Crystal; Symmetry; Case; Theory; Result
Ge3Si2C; I-4m2; (100) facet, H-terminated 3.7 Å slab; vdW-DF3-opt2; VBM depth below vacuum 4.6 eV
NaRhS2 (sodium rhodium sulfide); P-3m1; (10-10) facet, 9.3 Å thin film; HSE06; calculated lowest direct band-gap energy E_dir 1.150 eV